Computed values

cubic Cs2NaRuF6 [#225] | DFT-r2SCAN | electron effective mass for density of states calculations 32 m0 | conduction band effective density of states N<sub>c</sub> at room temperature 4.5e+21 per cm³ | ΔE to next CB (same spin) 1.35 eV | hole mass 30 m0 | m<sub>h</sub>* (DOS) 17 m0 | valence band effective density of states N<sub>v</sub> at room temperature 1.7e+21 per cm³
Li<sub>2</sub>CaThS<sub>4</sub> [P2/m, #10] | DFT-r2SCAN | electron effective mass for density of states calculations 0.92 m0 | conduction band effective density of states N<sub>c</sub> at room temperature 2.2e+19 per cm³ | energy separation to the next conduction band 0.97 eV | hole mass 1.4 m0 | m<sub>h</sub>* (DOS) 3.6 m0 | valence band effective density of states N<sub>v</sub> at room temperature 1.7e+20 per cm³
AgBi<sub>2</sub>CuO<sub>2</sub>Se<sub>2</sub> [P-4m2, #115] | DFT-r2SCAN | electron effective mass for density of states calculations 0.24 m0 | conduction band effective density of states N<sub>c</sub> at room temperature 2.9e+18 per cm³ | energy separation to the next conduction band 0.23 eV | hole mass 0.72 m0 | m<sub>h</sub>* (DOS) 2.5 m0 | valence band effective density of states N<sub>v</sub> at room temperature 1e+20 per cm³
Cs<sub>3</sub>Sc<sub>3</sub>ZrS<sub>8</sub> [R-3m, #166] | r2SCAN+rVV10 | electron effective mass for density of states calculations 0.63 m0 | conduction band effective density of states N<sub>c</sub> at room temperature 1.2e+19 per cm³ | energy separation to the next conduction band 0.24 eV | hole mass 0.74 m0 | m<sub>h</sub>* (DOS) 2.0 m0 | valence band effective density of states N<sub>v</sub> at room temperature 7.3e+19 per cm³